Calculated properties

WFeP (space group Pnma) was studied in DFT-PBEsol, where its magnetization M equals 0.0 μ_B/atom.

Within DFT-r2SCAN, Na2Cu4In3 (space group C2/m) is found to have a magnetization M of 0.0 μ_B/atom.

Within r²SCAN+rVV10, ordered Ga₀.₂₅Al₀.₇₅Sb (space group P4̄3m) is found to have a magnetization M of 0.0 μ_B/atom.

Within DFT-r2SCAN, Rb₂Se₂ (space group P6̄2m) is found to have a magnetization M of 0.0 μ_B/atom.